Computed values

When calcium ruthenium gallium germanide (Ca3RuGa3Ge2) (space group P-62m) is calculated with DFT-r2SCAN, the real part of the dielectric function at 633 nm is 7.3 and the imaginary permittivity ε″ at 633 nm is 18.
We ran DFT-r2SCAN on intermetallic Ta3Nb4W4 (space group C2/m) and found that its real part of the dielectric function at 633 nm is -2.2 and its imaginary permittivity ε″ at 633 nm is 22.
We ran DFT-r2SCAN on platinum arsenide (Pt2As) (space group C2/m) and found that its real part of the dielectric function at 633 nm is -5.5 and its imaginary permittivity ε″ at 633 nm is 19.
When intermetallic Mn6RuPt (space group P4/mmm) is calculated with DFT-r2SCAN, the real part of the dielectric function at 633 nm is 2.0 and the imaginary permittivity ε″ at 633 nm is 30.